Simulation summary

Crystal	Symmetry	Case	Functional	Remark	Result
zincblende GaAs	-	V<sub>As</sub>–B<sub>Ga</sub> pair, net magnetization 0 μB (q = +1), 1 μB (q = 0), metastable geometry for q = 0	r2SCAN	-	mass-weighted displacement ΔQ between charge states +1 and 0 1.51 amu^½ Å; largest atom displacement on changing charge state, +1/0 0.17 Å
4H-SiC	-	N<sub>i</sub>–N<sub>C</sub> pair, quasi-cubic (k) C site, total magnetic moment 1 μB for q = +1 and 0 μB for q = 0, metastable configuration for q = 0	HISS	it has rearranged away from the named sites	mass-weighted displacement ΔQ between charge states +1 and 0 2.68 amu^½ Å; largest atom displacement on changing charge state, +1/0 0.40 Å
baddeleyite-type HfO<sub>2</sub>	-	V<sub>O</sub>–Lu<sub>Hf</sub> pair, O site surrounded by 3 Hf atoms averaging 2.08 Å away, m<sub>tot</sub>(q = 0) = 1 μB, m<sub>tot</sub>(q = -1) = 0 μB	r2SCAN	-	mass-weighted displacement ΔQ between charge states 0 and -1 2.92 amu^½ Å; largest atom displacement on changing charge state, 0/-1 0.13 Å
anatase TiO2	I41/amd	Sc on Ti's site, net spin 1 μB at charge 0 and 0 μB at charge -1	HISS	the same atoms are lower as another defect	mass-weighted displacement ΔQ between charge states 0 and -1 2.68 amu^½ Å; largest atom displacement on changing charge state, 0/-1 0.23 Å